MoNbS4 in P-6m2, at a (0001) biaxial strain of +3% by revPBE -> density of states N(E) averaged over approximately EF ± 0.4 eV 0.376 states/eV per atom
In3NAsSb in P3m1, neutral N interstitial, 24-atom cell by DFT (r2SCAN) -> density of states N(E) averaged over approximately EF ± 0.4 eV 0.227 states/eV per atom
Pt by LAK (remark: doubtful) -> density of states N(E) averaged over approximately EF ± 0.4 eV 1.435 states/eV per atom
N6NbTa4V in P3 by DFT (r2SCAN) -> density of states N(E) averaged over approximately EF ± 0.4 eV 0.165 states/eV per atom, E_mix (ref. Ta5VN6 and Nb5VN6, both P-6) -3.117 meV atom⁻¹
Ge2Si4W3 in I4/mmm by WC -> density of states N(E) averaged over approximately EF ± 0.4 eV 0.197 states/eV per atom
CoNiSi4 in R-3m, Ge substituting for Si (10-fold site), 1 in 16 by rSCAN -> density of states N(E) averaged over approximately EF ± 0.4 eV 0.177 states/eV per atom
PdSe2 in Pa-3, Ag substituting for Pd, 1 in 8 by DFT (r2SCAN) -> density of states N(E) averaged over approximately EF ± 0.4 eV 0.532 states/eV per atom
As2Zr in Pnma by DFT (PBE) -> density of states N(E) averaged over approximately EF ± 0.4 eV 0.190 states/eV per atom
CSi3 in Imm2, B_Si center (site 1 of 3), 1.85% B-doped by DFT (r2SCAN) -> density of states N(E) averaged over approximately EF ± 0.4 eV 0.093 states/eV per atom
HfZrNbGeO8 in Pm by revPBE -> density of states N(E) averaged over approximately EF ± 0.4 eV 0.218 states/eV per atom
Ba2O3Pd in Immm, P_O center (next to 1 Pd), 1/15 substitution by DFT-LDA -> density of states N(E) averaged over approximately EF ± 0.4 eV 0.331 states/eV per atom
C15 TaV2, Va_V^{×} center, simulation box of 24 atoms by DFT (PBEsol) -> density of states N(E) averaged over approximately EF ± 0.4 eV 1.055 states/eV per atom
MoS4Ta in P-6m2, Sb_S center (next to 3 Ta), 1/16 substitution by rev-vdW-DF2 -> density of states N(E) averaged over approximately EF ± 0.4 eV 0.315 states/eV per atom
C15 Pd2Sr by DFT (r2SCAN) -> density of states N(E) averaged over approximately EF ± 0.4 eV 0.378 states/eV per atom
hexagonal close-packed Ti, Sc_Ti center, 1/36 substitution by DFT (PBEsol) -> density of states N(E) averaged over approximately EF ± 0.4 eV 1.276 states/eV per atom
Cu2LiNi in P4/mmm, Ga_Li center, 1/8 substitution by DFT (PBE) -> density of states N(E) averaged over approximately EF ± 0.4 eV 0.411 states/eV per atom